With DFT-r2SCAN, we obtain for tetragonal Co2GaGe (P4/mmm) an ε_2^inter(3 eV) of 8.3 and an ε_2^inter(5 eV) of 14.